Calculated properties

## one additional O atom incorporated in an amorphous W50Si20N30 matrix, in one cell, at the highest saddle of the easiest endless path, with nearby atoms Si 1.67, W 2.08, W 2.09, W 2.58 Å away, without zero-point energy
RPBE on rescaled r2SCAN geometries results
remark: not checked against measurements; for H in metallic glasses such barriers are mostly above the measured ones; a learned potential made the glass
per-atom permeation barrier with respect to gaseous triplet O2: -0.12 eV
activation energy for diffusion Qd: 2.55 eV

## one additional F atom incorporated in an amorphous W36Si14N50 matrix, mean over cells, without zero-point energy
r2SCAN meta-GGA results
remark: not checked against measurements; a cell of the glass isn't fully settled; the settled glass's own saddles weren't calculated, which makes the barrier unsure; an unconverged hop may be higher; for H in metallic glasses such barriers are mostly above the measured ones; a learned potential made the glass
activation energy of permeability (per atom, from F2 gas): -0.61 eV

## an extra H atom in amorphous Ta50Si20N30, mean over cells, without zero-point energy
RPBE on rescaled r2SCAN geometries results
remark: not checked against measurements; for H in metallic glasses such barriers are mostly above the measured ones; a learned potential made the glass
activation energy of permeability (per atom, from H2 gas): 0.99 eV
activation energy for diffusion Qd: 1.02 eV

## one additional C atom incorporated in an amorphous Al60Ti40 matrix, in one cell, at the highest saddle of the easiest endless path, with nearby atoms Al 1.99, Ti 2.01, Ti 2.02, Al 2.03 Å away, without zero-point energy
PBEsol on rescaled r2SCAN geometries results
remark: not checked against measurements; for H in metallic glasses such barriers are mostly above the measured ones; a learned potential made the glass
activation energy for carbon permeation per atom, relative to diamond: 0.90 eV
activation energy for diffusion Qd: 1.91 eV

## one additional C atom incorporated in an amorphous W2C matrix, in one cell, at the highest saddle of the easiest endless path, with nearby atoms W 1.91, W 1.92, W 2.10, W 2.40 Å away, without zero-point energy
RPBE on rescaled r2SCAN geometries results
remark: not checked against measurements; exchange with the host's own atoms wasn't searched, and may be easier; for H in metallic glasses such barriers are mostly above the measured ones; a learned potential made the glass
activation energy for carbon permeation per atom, relative to diamond: 2.27 eV
activation energy for diffusion Qd: 2.55 eV